First-principles data

crystalline InAs (F-43m) containing 6.25 Te_As impurities per hundred As sites (1.1×10²¹ cm⁻³), periodically repeated neutral impurity, at the pure host's r2SCAN+rVV10 lattice constants, SOC not included
functional: TASK on r²SCAN geometries
remark: the same calculation in HSE06 missed its lab check
calculated E_g(charged) − E_g(neutral) for the undoped host with as many extra electrons in jellium: -0.037 eV

SiGe (F-43m) with Bi on 3.12% of the Ge sites (7.3×10²⁰ cm⁻³), ordered alloy, periodic array of neutral dopants, at the undoped r2SCAN lattice, no spin-orbit coupling
functional: LAK on r²SCAN geometries
remark: the same calculation in HSE06 missed its lab check
calculated E_g(charged) − E_g(neutral) for the undoped host with as many extra electrons in jellium: -0.003 eV
optical effective mass of the undoped host with the same number of electrons added in a jellium background: 0.376 mₑ
unscreened ω_p of the jellium-compensated pristine host at equal electron concentration: 1.64 eV

zinc-blende SiC (3C, F-43m) containing 4.5×10²⁰ Ga atoms/cm³ in place of 0.926% of the Si atoms, periodic dopants in charge state q = 0, undoped lattice parameters from r2SCAN, w/o SOC
functional: TASK on r²SCAN geometries
remark: the same calculation in HSE06 missed its lab check
calculated host band gap change from the same number of free holes alone (jellium countercharge, no dopant atoms): 0.012 eV
optical mass of the pristine host at the same hole density with compensating jellium: 0.650 mₑ
unscreened plasma energy of the undoped host at the same hole concentration with a jellium background: 0.975 eV

Ta-substituted SnO2 (P42/mnm, 2.08% of the Sn sublattice, dopant concentration 5.7×10²⁰ cm⁻³), periodic dopants in charge state q = 0, undoped lattice parameters from r2SCAN, w/o SOC
functional: TASK on r²SCAN geometries
remark: the same calculation in HSE06 missed its lab check
calculated E_g(charged) − E_g(neutral) for the undoped host with as many extra electrons in jellium: -0.010 eV
optical band gap widening (undoped host, same electron concentration, jellium background): 0.949 eV
optical effective mass of the undoped host with the same number of electrons added in a jellium background: 0.357 mₑ
unscreened ω_p of the jellium-compensated pristine host at equal electron concentration: 1.49 eV

F-substituted β-Ga2O3 (C2/m, F on O sites, F/(F+O) = 5.56 at.%, 3.2×10²¹ cm⁻³), charge-neutral periodic doping, site bonded to 3 gallium atoms (1 tetrahedral), cell fixed to the undoped r2SCAN lattice, dopant site symmetry m, no spin-orbit interaction
functional: r²SCAN
remark: the same calculation in HSE06 missed its lab check; another form is close in energy, and other methods may prefer it
calculated E_g(charged) − E_g(neutral) for the undoped host with as many extra electrons in jellium: -0.043 eV
optical band gap widening (undoped host, same electron concentration, jellium background): 1.880 eV
optical effective mass of the undoped host with the same number of electrons added in a jellium background: 0.591 mₑ
unscreened ω_p of the jellium-compensated pristine host at equal electron concentration: 2.72 eV

crystalline InP (F-43m) containing 6.25 C_P impurities per hundred P sites (1.2×10²¹ cm⁻³), periodically repeated neutral impurity, at the pure host's r2SCAN+rVV10 lattice constants, SOC not included
functional: HSE06 on r²SCAN geometries
remark: this method missed its lab check
calculated host band gap change from the same number of free holes alone (jellium countercharge, no dopant atoms): -0.009 eV
shift of the absorption edge to higher energy in the dopant-free host with the same number of holes in jellium: 0.531 eV
optical mass of the pristine host at the same hole density with compensating jellium: 0.523 mₑ
unscreened plasma energy of the undoped host at the same hole concentration with a jellium background: 1.80 eV

SiGe (F-43m) with P on 0.926% of the Ge sites (2.2×10²⁰ cm⁻³), ordered alloy, periodic array of neutral dopants, at the undoped r2SCAN lattice, no spin-orbit coupling
functional: LAK on r²SCAN geometries
remark: the same calculation in HSE06 missed its lab check
calculated E_g(charged) − E_g(neutral) for the undoped host with as many extra electrons in jellium: -0.001 eV
optical effective mass of the undoped host with the same number of electrons added in a jellium background: 0.319 mₑ
unscreened ω_p of the jellium-compensated pristine host at equal electron concentration: 0.968 eV

SiGe (space group F-43m) doped with 7.3×10²⁰ cm⁻³ Sb occupying 3.12% of the Si sublattice, ordered alloy, periodically repeated neutral dopants, lattice constants fixed at the undoped r2SCAN values, no SOC
functional: HSE06 on r²SCAN geometries
remark: this method missed its lab check
calculated E_g(charged) − E_g(neutral) for the undoped host with as many extra electrons in jellium: -0.026 eV
optical effective mass of the undoped host with the same number of electrons added in a jellium background: 0.358 mₑ
unscreened ω_p of the jellium-compensated pristine host at equal electron concentration: 1.68 eV

3C-SiC (space group F-43m) doped with 1.5×10²¹ cm⁻³ Te occupying 3.12% of the Si sites, periodic doping, neutral charge state, lattice vectors held at pristine r2SCAN values, -43m symmetry at the dopant, SOC off
functional: r²SCAN
remark: the same calculation in HSE06 missed its lab check; another form is close in energy, and other methods may prefer it
calculated E_g(charged) − E_g(neutral) for the undoped host with as many extra electrons in jellium: -0.027 eV
optical effective mass of the undoped host with the same number of electrons added in a jellium background: 0.411 mₑ
unscreened ω_p of the jellium-compensated pristine host at equal electron concentration: 3.18 eV

3C-SiC (space group F-43m) doped with 1.5×10²¹ cm⁻³ Sb occupying 3.12% of the Si sites, periodic dopants in charge state q = 0, undoped lattice parameters from r2SCAN, w/o SOC
functional: TASK on r²SCAN geometries
remark: the same calculation in HSE06 missed its lab check
calculated E_g(charged) − E_g(neutral) for the undoped host with as many extra electrons in jellium: -0.045 eV
optical effective mass of the undoped host with the same number of electrons added in a jellium background: 0.346 mₑ
unscreened ω_p of the jellium-compensated pristine host at equal electron concentration: 2.45 eV

2H-WS2 (P63/mmc) with Ta on 3.12% of the W sites (5.7×10²⁰ cm⁻³), bulk layered crystal, periodic array of neutral dopants, at the undoped r2SCAN+rVV10 lattice, no spin-orbit coupling
functional: HSE06 on r²SCAN+rVV10 geometries
remark: this method missed its lab check
calculated host band gap change from the same number of free holes alone (jellium countercharge, no dopant atoms): -0.045 eV
optical mass of the pristine host at the same hole density with compensating jellium: 0.694 mₑ
unscreened plasma energy of the undoped host at the same hole concentration with a jellium background: 1.07 eV

P6₃mc phase of GaN with 1.39% of its gallium atoms replaced by silicon (6.1×10²⁰ cm⁻³), periodic dopants in charge state q = 0, undoped lattice parameters from r2SCAN, w/o SOC
functional: r²SCAN
remark: the same calculation in HSE06 missed its lab check
calculated E_g(charged) − E_g(neutral) for the undoped host with as many extra electrons in jellium: -0.012 eV
optical band gap widening (undoped host, same electron concentration, jellium background): 1.079 eV
optical effective mass of the undoped host with the same number of electrons added in a jellium background: 0.370 mₑ
unscreened ω_p of the jellium-compensated pristine host at equal electron concentration: 1.51 eV

SiGe (space group F-43m) doped with 3.7×10²⁰ cm⁻³ Ga occupying 1.56% of the Si sublattice, ordered alloy, periodically repeated neutral dopants, lattice constants fixed at the undoped r2SCAN values, no SOC
functional: TASK on r²SCAN geometries
remark: the same calculation in HSE06 missed its lab check
calculated host band gap change from the same number of free holes alone (jellium countercharge, no dopant atoms): 0.009 eV
optical mass of the pristine host at the same hole density with compensating jellium: 0.273 mₑ
unscreened plasma energy of the undoped host at the same hole concentration with a jellium background: 1.36 eV

InGaZnO4 (R3m) with La on 25% of the Zn sites (3.1×10²¹ cm⁻³), crystal with Ga and Zn in separate layers, periodic array of neutral dopants, at the undoped r2SCAN lattice, no spin-orbit coupling
functional: LAK on r²SCAN geometries
remark: the same calculation in HSE06 missed its lab check
calculated E_g(charged) − E_g(neutral) for the undoped host with as many extra electrons in jellium: 0.034 eV
optical band gap widening (undoped host, same electron concentration, jellium background): 2.003 eV
optical effective mass of the undoped host with the same number of electrons added in a jellium background: 0.644 mₑ
unscreened ω_p of the jellium-compensated pristine host at equal electron concentration: 2.56 eV

SiGe (space group F-43m) doped with 8.7×10²⁰ cm⁻³ In occupying 3.7% of the Si sublattice, ordered alloy, periodically repeated neutral dopants, lattice constants fixed at the undoped r2SCAN values, no SOC
functional: LAK on r²SCAN geometries
remark: the same calculation in HSE06 missed its lab check
calculated host band gap change from the same number of free holes alone (jellium countercharge, no dopant atoms): 0.018 eV
optical mass of the pristine host at the same hole density with compensating jellium: 0.343 mₑ
unscreened plasma energy of the undoped host at the same hole concentration with a jellium background: 1.87 eV

ZnO (P63mc) with H on 2.08% of the O sites (8.8×10²⁰ cm⁻³), periodic array of neutral dopants, at the undoped r2SCAN lattice, site symmetry 3m, no spin-orbit coupling
functional: HSE06 on r²SCAN geometries
remark: this method missed its lab check; another form is close in energy, and other methods may prefer it
calculated E_g(charged) − E_g(neutral) for the undoped host with as many extra electrons in jellium: -0.105 eV
optical band gap widening (undoped host, same electron concentration, jellium background): 1.056 eV
optical effective mass of the undoped host with the same number of electrons added in a jellium background: 0.411 mₑ
unscreened ω_p of the jellium-compensated pristine host at equal electron concentration: 1.72 eV

Zr-substituted beta-Ga2O3 (C2/m, Ga-site fraction 2.5%, dopant concentration 9.5×10²⁰ cm⁻³), periodically repeated neutral dopants, site with 6 O neighbors, r2SCAN lattice constants of the pristine host, no SOC
functional: TASK on r²SCAN geometries
remark: the same calculation in HSE06 missed its lab check
calculated E_g(charged) − E_g(neutral) for the undoped host with as many extra electrons in jellium: -0.034 eV
optical band gap widening (undoped host, same electron concentration, jellium background): 0.953 eV
optical effective mass of the undoped host with the same number of electrons added in a jellium background: 0.437 mₑ
unscreened ω_p of the jellium-compensated pristine host at equal electron concentration: 1.73 eV

heavily doped Ge (Fd-3m) with Ga substituting for 1.56% of the host atoms (6.8×10²⁰ cm⁻³), neutral dopants on a regular lattice, r2SCAN cell of the dopant-free crystal, SOC off, L valley used for the CBM
functional: TASK on r²SCAN geometries
remark: the same calculation in HSE06 missed its lab check; the band edge that is followed isn't the host's outermost in this method
calculated host band gap change from the same number of free holes alone (jellium countercharge, no dopant atoms): 0.008 eV